Computed values

Compound, Space group, Case, Method, Remark, Result
diamond cubic Si, Fd-3m, "interstitial Be, net spin 1 μB at charge +1 and 0 μB at charge 0, in a metastable form at charge 0", HSE06, -, ΔQ (+1/0) 0.79 amu^½ Å; peak atomic displacement for the +1/0 charge-state pair 0.04 angstrom
InGaZnO₄ in the amorphous phase, -, "O atom (bonded to 1 In, 1 Ga and 1 Zn; 2.78 Å from the defect) at an O vacancy holding one H (charge -1; as H on metal; the missing O was bonded to 3 In and 1 Ga; nearest metals Ga at 1.5 Å, Zn at 1.9 Å, Ga at 2.2 Å, Zn at 3.2 Å and Ga at 3.3 Å)", HSE06 on r2SCAN geometries, "such values missed their lab check; a learned potential made the glass; metals trap two of the electrons, and in HSE06 such forms are almost never as stable as charge +1", oxygen-17 quadrupolar coupling C_Q 5.41 MHz
lanthanum- and germanium-doped Pca2_1 ZrO₂ with the two dopants on 6.25% and 3.12% of the cation sites respectively and 1.56% of the O sites vacant for charge compensation, -, "fully relaxed, one Zr₂₉La₂GeO₆₃ special quasirandom structure (SQS), single-domain, x_1 along the long axis and x_3 along P, with P referenced to fluorite", r2SCAN+rVV10, not checked against measurements, "d33,f of a substrate-clamped film along the c axis -3.01 pm/V"
Mo(CH3C(CH2)(CH3)N) adsorbed on Si-terminated Mo3Si(110), -, -, r2SCAN+rVV10//rev-vdW-DF2, the same calculation in rev-vdW-DF2 missed its lab check, "formation energy referenced to solid Mo and gas-phase CH₄, NH₃ and H₂ 3.59 eV"
the gas-phase dissociative electron attachment e⁻ + Ta(NtBu)F3 → TaF3 + NtBu⁻, -, -, PBE0-D3(BJ)//ωB97X-D3(BJ), not checked against measurements, thermochemical threshold at 0 K 5.67 eV
elementary step CCHCHC(C)O* + * → CCHCHCC* + O* on Ir(211), -, -, harmonic transition-state theory on r2SCAN+rVV10//rev-vdW-DF2, "the same calculation in rev-vdW-DF2 missed its lab check on barriers; the barrier may be far too high, as the path may not begin at the reactant's lowest pose", "log10 of the rate constant of the forward reaction in s⁻¹ at 200 °C -4.4; log10 of the rate constant of the forward reaction in s⁻¹ at 300 °C -1.2; log10 of the rate constant of the forward reaction in s⁻¹ at 400 °C 1.0; log₁₀(k_−1/s⁻¹), reverse step, per site with θ = 1 for each reacting adsorbate, T = 300 °C -3.8"
Ta (tantalum metal), "Im3̄m, cubic", "freestanding [110]-oriented nanowire, 1.09 nm in diameter,, 24 atoms per unit cell", RPBE on rescaled r2SCAN geometries, not checked against measurements, formation energy per atom relative to the parent bulk crystal at 0 K 1.061 eV atom⁻¹; excess energy per unit nominal surface area at 0 K 2.51 J/m^2
reaction Rh(cod)(Cp)* + O* → Rh(cyclo[CCHCHCHCH])(cod)* + OH* on Rh(211), -, "cod: 1,5-cyclooctadiene", harmonic transition-state theory on optB88-vdW//rev-vdW-DF2, the same calculation in rev-vdW-DF2 missed its lab check on barriers, "log10 of the forward reaction rate per site in s⁻¹ at unit coverages and 200 °C 2.5; log10 of the forward reaction rate per site in s⁻¹ at unit coverages and 300 °C 4.5; log10 of the forward reaction rate per site in s⁻¹ at unit coverages and 400 °C 5.9; log₁₀(k_−1/s⁻¹), reverse step, per site with θ = 1 for each reacting adsorbate, T = 300 °C -6.1"
YMgCu₄, "F4̄3m, cubic", DFT-r2SCAN optimised crystal structure, PBEsol + Boltzmann transport with a constant mean free path, the same calculation in r2SCAN missed its lab check, low-field Hall coefficient R0 at T = 295 K -0.867 ×10⁻¹⁰ m³/C
amorphous In-Ga-Zn oxide (In:Ga:Zn = 2:2:1), -, "In atom (bonded to 6 O at 2.12 to 2.48 Å), defect-free, quenched sample 5", r2SCAN with semicore states, "such values missed their lab check, which had only other elements; a learned potential made the glass", ¹¹⁵In C_Q -195 MHz
"orthorhombic antipolar ZrO₂ (space group No. 61, Pbca) containing germanium on 6.25% of its cation sites", -, "polar-phase (111) in-plane lattice, ε∥ = 0%, this phase in its lowest-energy epitaxial orientation, single quasirandom Zr₃₀Ge₂O₆₄ supercell", PBEsol, not checked against measurements, theoretical E_gap (counting any defect levels) 3.21 eV
aqueous-phase scission of the germanium–oxygen bond in Ge(OH)₃-OGeH₃ (a molecular model for GeO₂) by the OH⁻ ion, -, "associative pathway, 3 additional explicit waters, etchant concentration 1 mol/L", ωB97M-V/SMD//B3LYP-D4, this method missed its lab check, ΔE‡_elec(gas) contribution to ΔG‡ (25 °C) 47.7 kJ/mol; continuum solvation contribution to ΔG‡ at 25 °C -2.6 kJ/mol; zero-point vibrational energy (ZPVE) contribution to the Gibbs energy of activation at 25 °C -5.6 kJ/mol; ΔH_therm contribution to ΔG‡(25 °C) -1.0 kJ/mol; −TΔS‡ at 25 °C 0.8 kJ/mol